Computed values

Within r2SCAN+rVV10, KInS2 (space group R-3m) is found to have a mean electron mass of 0.34 m_e.

Within r²SCAN, YAuO₂ (space group R3̄m) is found to have a mean electron mass of 0.44 m_e.

Within r2SCAN+rVV10, alpha-tin(II) selenide is found to have a mean electron mass of 0.23 m_e.

YIn(AsO₄)₂ (space group I4̄m2) was studied in r²SCAN, where its mean electron mass equals 0.38 m_e.

corderoite (Hg3S2Cl2) (space group I213) was studied in r²SCAN, where its mean electron mass equals 0.38 m_e.

LuHS (space group P6₃/mmc) was studied in r2SCAN+D4, where its mean electron mass equals 0.46 m_e.

MgGa3N3 (space group P3m1) was studied in r²SCAN, where its mean electron mass equals 0.19 m_e.

SrCa(TeO3)2 (space group P21/c) was studied in r²SCAN, where its mean electron mass equals 1.78 m_e.